Computed values

| Crystal | Space group | Case | Theory | Remark | Result |
|---|---|---|---|---|---|
| Cs3ClBr2 | P-3m1 | neutral Cs vacancy (next to 3 Br and 3 Cl), 24-atom cell | PBEsol+D3(BJ) | - | total spin moment m_s of the cell 0.995 Bohr magnetons; max. atomic spin moment m_s 0.106 Bohr magnetons |
| bandylite (H₄CuBO₄Cl) | - | Ge substitutional on B, site fraction 1/4 | PBEsol+SOC | - | total spin moment m_s of the cell 2.994 Bohr magnetons; max. atomic spin moment m_s 0.536 Bohr magnetons; maximum absolute local orbital moment 0.116 Bohr magnetons |
| MnBiAsO₅ | P1̄ | Al substitutional on Mn, site fraction 1/4 | r2SCAN+rVV10 | doubtful: the moment doesn't fit the electron count, so bands are partly filled on this k-mesh | total spin moment m_s of the cell 4.963 Bohr magnetons; max. atomic spin moment m_s 4.344 Bohr magnetons |
| MgPb2SSe2 | P3m1 | neutral Pb-on-S antisite, 24-atom cell | RS-DDH | doubtful | total spin moment m_s of the cell 0.500 Bohr magnetons; max. atomic spin moment m_s 0.082 Bohr magnetons |
| Na₂MnGeO₄ | Pc | Fe substitutional on Mn, site fraction 1/4 | r2SCAN+rVV10 | - | total spin moment m_s of the cell 19.07 Bohr magnetons; max. atomic spin moment m_s 4.174 Bohr magnetons |
| scheelite-type scandium vanadate | I4₁/a | Hf substitutional on vanadium, site fraction 1/10 | PBEsol+U | - | total spin moment m_s of the cell 0.993 Bohr magnetons; max. atomic spin moment m_s 0.092 Bohr magnetons |
| calcium metavanadate (CaV₂O₆) | C2/m | C substitutional on O (site 3 of 3), site fraction 1/18 | PBEsol+SOC | - | total spin moment m_s of the cell 1.997 Bohr magnetons; maximum absolute local orbital moment 0.002 Bohr magnetons |
| Cs₂AuBi | Cmcm | Te substitutional on Bi, site fraction 1/8 | HLE16 | doubtful | total spin moment m_s of the cell 0.998 Bohr magnetons |
| RbLiTeCl₆ | P312 | neutral Cl self-interstitial, 27-atom supercell | PBEsol | - | total spin moment m_s of the cell 1 Bohr magnetons; max. atomic spin moment m_s 0.547 Bohr magnetons |
| scheelite-type BaWO4 | I41/a | Ru substituting for W, 10% Ru | TASK | - | total spin moment m_s of the cell 2 Bohr magnetons; max. atomic spin moment m_s 1.146 Bohr magnetons |
| GaAl₆P₄As₃ | Imm2 | neutral Ga-on-P antisite defect (site 2 of 2), 28-atom supercell | PBEsol | doubtful | total spin moment m_s of the cell 0.498 Bohr magnetons; max. atomic spin moment m_s 0.077 Bohr magnetons |
| Ga₃Al₅P₅As₃ | Cm | neutral P vacancy (site 1 of 5), 32-atom supercell | r2SCAN | doubtful | total spin moment m_s of the cell 0.333 Bohr magnetons; max. atomic spin moment m_s 0.063 Bohr magnetons |
| CuAl₂AsSe₂ | I4̄m2 | Sb substitutional on Se, site fraction 1/10 | PBEsol | - | total spin moment m_s of the cell 0.926 Bohr magnetons; max. atomic spin moment m_s 0.136 Bohr magnetons |
| InAl3As4 | P-4m2 | Ge substituting for As (site 1 of 5), 3.12% Ge | r2SCAN | doubtful | total spin moment m_s of the cell 0.333 Bohr magnetons; max. atomic spin moment m_s 0.084 Bohr magnetons |
| 2H-molybdenum diselenide | - | Y substitutional on Mo, site fraction 1/8 | mBEEF | doubtful: the moment doesn't fit the electron count, so bands are partly filled on this k-mesh | total spin moment m_s of the cell 2.889 Bohr magnetons; max. atomic spin moment m_s 0.713 Bohr magnetons |
| SrLaAgSSe₂ | Cmcm | As substitutional on Se, site fraction 1/12 | PBEsol | doubtful | total spin moment m_s of the cell 0.333 Bohr magnetons; max. atomic spin moment m_s 0.108 Bohr magnetons |
| Fe2O3 | R-3c | F substituting for O, 16.7% F | r2SCAN | doubtful: the cells may be in different spin or electronic states, so their differences needn't come from the stated change | total spin moment m_s of the cell 19 Bohr magnetons |
| Bi₂Fe₄SO₈ | Pm | pair in the far arrangement | r2SCAN | not the ground state | total spin moment m_s of the cell 40 Bohr magnetons; max. atomic spin moment m_s 4.013 Bohr magnetons; defect–defect interaction energy (negative if attractive) -0.095 eV |
| Mn₂FeSi | I4/mmm | neutral Mn-on-Fe antisite defect, 32-atom supercell | r2SCAN | doubtful: the cell may not be fully relaxed | total spin moment m_s of the cell 60.25 Bohr magnetons; max. atomic spin moment m_s 3.203 Bohr magnetons |
| bixbyite In2O3 | Ia-3 | Ni substituting for In (site 1 of 2), 1 in 16 | PBEsol | - | total spin moment m_s of the cell 0.926 Bohr magnetons; max. atomic spin moment m_s 0.702 Bohr magnetons |
| Sn₂GeSi₃N₈ | C2/m | Al substitutional on Si (6-fold site), site fraction 1/6 | r2SCAN+D3(BJ) | doubtful: the moment doesn't fit the electron count, so bands are partly filled on this k-mesh | total spin moment m_s of the cell 0.719 Bohr magnetons; max. atomic spin moment m_s 0.108 Bohr magnetons |
| stannite Cu₂HgSnSe₄ | I4̄2m | vanadium substitutional on Sn, site fraction 1/5 | PBEsol | - | total spin moment m_s of the cell 0.926 Bohr magnetons; max. atomic spin moment m_s 1.019 Bohr magnetons |
| SiGe2N4 | P21/m | Ga substituting for Ge (site 2 of 2), 1 in 8 | r2SCAN | doubtful: the moment doesn't fit the electron count, so bands are partly filled on this k-mesh | total spin moment m_s of the cell 0.877 Bohr magnetons; max. atomic spin moment m_s 0.212 Bohr magnetons |
| CdZn2Se3 | I-4m2 | Ag substituting for Cd, 1 in 5 | r2SCAN+D3(BJ)-ATM | doubtful: the moment doesn't fit the electron count, so bands are partly filled on this k-mesh | total spin moment m_s of the cell 0.852 Bohr magnetons; max. atomic spin moment m_s 0.114 Bohr magnetons |